First-principles data

Al2 Mg1 O4 [Cmcm] / DFT-PBEsol / ΔE_f: -3.01 eV per atom; vs experiment: Al2 Mg1 O4 (spinel, Fd-3m): formation enthalpy = -2300.3 kJ/mol (298 K, assessed for consistency with phase equilibria)
As4 Ge1 V1 Zn2 [I4̄2m] / DFT-PBEsol (remark: not the ground state) / ΔE_f: 0.00 eV per atom
As1 Na2 P1 Si1 [Ima2] / PET-OMAD-S (machine-learned potential) / ΔE_f: -0.38 eV per atom
La8 P2 S1 Se1 Te4 [C2/m] / DFT-HSE06 / ΔE_f: -1.99 eV per atom
Ca4AgSnN2 [Amm2] / LAK (remark: doubtful: it includes the strain energy of another functional's geometry) / ΔE_f: -0.70 eV per atom
Ca5Au4Mg [P4/mmm] / WC (remark: doubtful: it includes the strain energy of another functional's geometry) / ΔE_f: -0.59 eV per atom
Fe2 Ni2 Pd5 Si1 [P4/mmm] / DFT (LDA) / ΔE_f: -0.05 eV per atom
Co2 In4 Li1 Ti4 [P2/m] / DFT-r2SCAN / ΔE_f: -0.27 eV per atom
Co2 Hf3 Ru2 Si5 [Pmm2] / DFT-r2SCAN / ΔE_f: -0.57 eV per atom
Al8 Ir1 Ni2 Pt1 Rh4 [Imm2] / SOGGA / ΔE_f: -0.91 eV per atom
O1 V1 [R3̄m], initial space group C2/m / DFT-HSE06 / ΔE_f: -1.71 eV per atom; vs experiment: O1 V1 (Fm-3m): formation enthalpy = -100 kcal/mol (298 K)
Ag2 Cu3 Rh1 [Amm2] / BEEF-vdW (remark: doubtful: it includes the strain energy of another functional's geometry) / ΔE_f: 0.14 eV per atom
Hf1 Se5 Te3 W3 [P3m1] / PET-OMat-S (machine-learned potential) (remark: doubtful: it includes the strain energy of another functional's geometry) / ΔE_f: -0.31 eV per atom
Ge1 Ir3 Ni2 Si4 [Amm2] / SevenNet-0 (machine-learned potential) / ΔE_f: -0.46 eV per atom
Al3 Cu2 Ir1 Sc3 [P6̄2m] / AM05 / ΔE_f: -0.57 eV per atom
Pt2NiCuAl6 [Amm2] / PET-OMat-S (machine-learned potential) / ΔE_f: -0.56 eV per atom
HgGe3C2 [P3m1] / SG4 / ΔE_f: 0.94 eV per atom
La2NiCu [P4/mmm] / vdW-DF2 (remark: doubtful: it includes the strain energy of another functional's geometry) / ΔE_f: -0.20 eV per atom
As4 B3 Ga3 Sb2 [P3m1] / r2SCAN+D3(BJ) (remark: doubtful: it includes the strain energy of another functional's geometry) / ΔE_f: 0.08 eV per atom
AgCo4Ni3 [C2/m] / DFT-r2SCAN / ΔE_f: 0.18 eV per atom
Ga2 Hf1 Zr1 [C2] / vdW-DF2 (remark: doubtful: it includes the strain energy of another functional's geometry) / ΔE_f: -0.34 eV per atom
TaNbV2Se6 [R3] / DFT-HSE06 (remark: doubtful: it includes the strain energy of another functional's geometry) / ΔE_f: -0.95 eV per atom
Ac1 Au1 O6 Te1 [P312] / DFT-r2SCAN (remark: doubtful: the cells may be in different spin or electronic states, so their differences needn't come from the stated change) / ΔE_f: -1.55 eV per atom
Ge1 Mg1 O4 Zn1 [Cm] / r2SCAN+rVV10 (remark: doubtful: it includes the strain energy of another functional's geometry) / ΔE_f: -2.11 eV per atom